| Compound | Symmetry | System | Theory | Result | experiment |
|---|---|---|---|---|---|
| Ti6Si2B | P-62m, No. 189 | - | PBEsol | resistivity of a square wire of width 8 nm at 300 K 19.8 μΩ cm | - |
| KZn2InTe4 | Ama2, No. 40 | - | r²SCAN | net magnetic moment μ 0.00 Bohr magnetons per atom | - |
| Ge3TeI2Br2 | C2 | - | HSE06 | calculated band gap E_g 1.90 eV | - |
| Si2TeO7 | P-1, No. 2 | - | r2SCAN+rVV10 | volume 12.8 Å^3/atom | - |
| Ti2Tc | I4/mmm, No. 139 | - | PBEsol | calculated band gap E_g 0.00 eV | - |
| Cu2BeSiSe4 | I-4, No. 82 | - | HSE06 | volume 19.9 Å^3/atom | - |
| BaRh2Al9 | P6/mmm | - | r²SCAN | density 4.24 g/cm³; energy above the lowest-energy combination of other phases -24 meV/atom; cohesive energy 4.38 eV atom⁻¹; total density of states (TDOS) at E_F 0.13 per eV per atom | - |
| BeNH | P4/nmm, No. 129 | start: r²SCAN | GW (G0W0@r2SCAN) | calculated band gap E_g 5.94 eV | - |
| LiAs3O4Cl2 | P21, No. 4 | - | r2SCAN+rVV10 | net magnetic moment μ 0.00 Bohr magnetons per atom | - |
| HoNiB4 | I4/mmm, No. 139 | - | r²SCAN | ρ(300 K) for 8 nm × 8 nm wire from r2SCAN 52.9 μΩ cm | - |
| HgTaWS4 | Amm2, No. 38 | - | HSE06 | net magnetic moment μ 0.00 Bohr magnetons per atom | - |
| ordered W0.5Mo0.5O3 | Pc, No. 7 | - | r2SCAN+rVV10 | heat of formation -2.21 eV atom⁻¹ | - |
| Na2Pd2O3 | Imm2, No. 44 | temperature: 300 | Boltzmann equation in PET-MAD, on a structure that the potential relaxed and DFT didn't | wave-like tunneling fraction of κ_L at 300 K from the Boltzmann transport equation with a machine learning potential 2 %; four-phonon scattering fraction for heat-carrying phonons at 300 K (BTE, MLIP) 9 %; phonon mean free path at which the normalized cumulative κ_L reaches 0.5 (BTE with an MLFF, T = 300 K) 21.7 nm | - |
| AgBiS2 | Fd-3m | - | r2SCAN+rVV10 | density 7.20 g/cm³; energy above the lowest-energy combination of other phases 0 meV/atom; cohesive energy 3.29 eV atom⁻¹ | AgBiS2 (matildite, P-3m1): density = 6.9 g/cm³ |
| Sc5S6 | C2/m | - | r²SCAN | bulk resistivity at room temperature 29.5 μΩ cm | - |
| RbKSe2 | P-62m | gap: HSE06, wavelength: 480, thickness: 500 | HSE06, changed by as much as spin-orbit coupling changes PBE's | calculated SOC-corrected band gap 1.73 eV | - |